compound & space group & theory & result \\
\hline
Rb3Y3HfSe8 & R-3m & HSE06 & computed E_g^dir 2.35 eV; computed electronic band gap E_g with SOC included 2.18 eV; computed E_g^dir (with SOC) 2.18 eV \\
SrCa2ZnO4 & Cmcm, No. 63 & r2SCAN & formation energy -2.7 eV per atom \\